{"compound": "wurtzite AlN", "space_group": "P6_3mc, hexagonal", "system": "Ge(Al)-V(Al) associate, q = -1, S = 1/2, approximate Cs symmetry", "method": "PBEsol on HSE06 geometries", "total spin population on the Al atoms [electrons]": 0.02, "total spin population on the Ge atoms [electrons]": 0.00, "total spin population on the N atoms [electrons]": 0.98}
{"compound": "theta-Al2O3", "system": "Si(Al), 0 charge state, spin-1/2, at the Al site with 4 O neighbors at an average distance of 1.77 Å, near-C1 symmetry", "method": "PBEsol on HSE06 geometries", "remark": "this charge is never the stable one", "total spin population on the Al atoms [electrons]": 0.24, "total spin population on the O atoms [electrons]": 0.43, "total spin population on the Si atoms [electrons]": 0.33}